First-principles data

When Bi4NiTe3 [R3m, no. 160] is calculated with HSE06, intrinsic part, bands filled at 300 K, the spin Hall conductivity in HSE06 is 117 ħ/e S/cm and the spin Hall conductivity in HSE06 with the spin along its own flow is 153 ħ/e S/cm.